Calculated properties

Crystal & Symmetry & Method & Result \\
\hline
La$_{4}$IrPtAg$_{2}$ & P2/m & DFT-r2SCAN & density of states at the Fermi level with spin-orbit coupling 0.75 per eV per atom \\
La$_{2}$RhZn$_{5}$ & Cmcm & DFT-r2SCAN & unscreened plasma frequency 3.06 eV; v$_{F}$,rms 3.38 ×10⁵ m/s; product of electrical resistivity ρ and carrier mean free path λ 19.6 ×10⁻¹⁶ Ω m²; lowest plasma frequency ω$_{p}$ 2.29 eV; maximum plasma energy ħω_p 3.60 eV; best-axis ρλ 15.5 ×10⁻¹⁶ Ω m² \\
AuTl$_{2}$ & I4/mcm & DFT-r2SCAN & Au 5d partial density of states at the Fermi level per eV per Au atom 0.065; Tl 6s partial density of states at the Fermi level per eV per Tl atom 0.070; Tl 6p partial density of states at the Fermi level per eV per Tl atom 0.36 \\
SrAg$_{5}$Zn$_{2}$ & Immm & DFT-r2SCAN & Ag–Zn nearest-neighbor distance 2.58 Å; Sr–Zn nearest-neighbor distance 3.26 Å \\